DFT results

AlPtPdZr (space group F-43m, #216) was studied in r2SCAN, where its average volume of zirconium atoms by Bader partitioning equals 12.4 Å3, its average volume of palladium atoms by Bader partitioning equals 19.9 Å3, its average volume of platinum atoms by Bader partitioning equals 25.2 Å3 and its average volume of aluminum atoms by Bader partitioning equals 8.9 Å3.
CaNi5Si2 (space group Immm) was studied in r2SCAN, where its unscreened Drude plasma energy equals 3.87 eV, its lowest bare plasma energy over all polarisations equals 2.95 eV, its lowest plasmon frequency equals 17.62 eV, its −Re(ε)/Im(ε) at a wavelength of 633 nm equals 0.46, its solar absorptance of an opaque sample equals 37 % and its T_vis of a 10 nm film equals 29 %.
Within r²SCAN+U, MnKAs₂O₇ (space group P-1, #2) is found to have an As 4p electron count per atom (filled states) of 1.2, a band center ε_4p − E_VBM of occupied As states of -5.41 eV, an O 2p electron count per atom (filled states) of 5.0 and a band center ε_2p − E_VBM of occupied O states of -3.14 eV.
Within r2SCAN, Sn₂Ni₃Li₃ (space group R3m, #160) is found to have a spectral extent of optical hyperbolicity of 0.00 eV and a mean interband ε″ (800–2500 nm) of 41.
Within r²SCAN+rVV10, Sr₂P₂Se₆ (space group R-3, #148) is found to have an effective mass of conduction electrons within the a–b plane of 1.4 m_e and an electron mass parallel to the c-axis of 1.1 m_e.
Al₃TiSc₅ (space group P6₃/mcm, #193) was studied in r2SCAN, where its mean Bader charge on scandium atoms equals 1.25 e, its mean Bader charge on titanium atoms equals 0.40 e and its mean Bader charge on aluminum atoms equals -2.21 e.
Co₃Hf₂Y (space group P4/mmm, #123) was studied in r2SCAN, where its first-neighbor distance r(Hf–Co) equals 2.68 Å and its first-neighbor distance r(Y–Co) equals 2.97 Å.
Within r2SCAN, Hf2Co21B6 (space group Fm-3m) is found to have a g(E_F) of 0.95 per eV per atom.
Within r²SCAN+U+rVV10, TiInCs₂Br₆ (space group C2/m, #12) is found to have an electron density-of-states effective mass of 4.1 m_e, a N_C (300 K) of 2.1e+20 cm^-3, a ΔE to next CB (same spin) of 0.06 eV, a separation between E_c↑ and E_c↓ of 0.26 eV, a hole mass of 1.6 m_e and a valence band DOS mass of 3.4 m_e.
Within r2SCAN, Sc₈CSe₃S₃ (space group R-3m, #166) is found to have an average volume of scandium atoms by Bader partitioning of 12.7 Å3, an average volume of carbon atoms by Bader partitioning of 19.0 Å3, an average volume of selenium atoms by Bader partitioning of 30.1 Å3 and an average volume of sulfur atoms by Bader partitioning of 26.6 Å3.
Within r2SCAN, Pt₆AmB₂ (space group P6/mmm, #191) is found to have a magnitude of m_s(Am) with SOC of 5.94 μB.
Within r2SCAN, ScPt2Ge (space group Cmcm) is found to have a mean Bader charge on scandium atoms of 1.71 e, a mean Bader charge on platinum atoms of -1.01 e and a mean Bader charge on germanium atoms of 0.31 e.
Within r2SCAN, NpNaO₄ (space group Cmmm, #65) is found to have a hole effective mass along the a axis of 2.5 m_e, a m_h* along c of 3.7 m_e and a hole effective mass along b of 31 m_e.
Within r²SCAN shifted to the HSE06 gap, ordered Ba₀.₅Ca₀.₅ScF₅ (space group I4/mmm, #139) is found to have a n_o(589 nm) of 1.57 and a refractive index n_c at 589 nm of 1.59.
Within r2SCAN, Hf3Ti2Rh3 (space group P63/mcm) is found to have a magnitude of the Ti quadrupole coupling constant of 14.8 MHz, a frequency of the uppermost Ti NQR line of 3.17 MHz, a V_zz at the Rh nucleus of -2.75 ×10²¹ V/m² and an electric field gradient asymmetry η at the rhodium nucleus of 0.06.
SrLiCs₂Cl₅ (space group Cmc2₁, #36) was studied in r²SCAN+rVV10, where its magnitude of the Sr quadrupole coupling constant equals 30.6 MHz and its frequency of the uppermost Sr NQR line equals 4.93 MHz.